According to DFT-r2SCAN, Sc2ZrZn [P4/mmm] has a mean interband ε2 from 800 to 2500 nm of 40.

According to DFT-r2SCAN, tetragonal ThFe₄Al₈ [I4/mmm] has a unscreened plasma energy of free electrons of 2.61 eV, a least unscreened plasma energy over polarisations of 2.38 eV, a lowest plasmon of 16.86 eV, a sunlight absorbed by an opaque piece of 42 %, a daylight through a 10 nm film of 19 % and a width of hyperbolic range of 0.00 eV.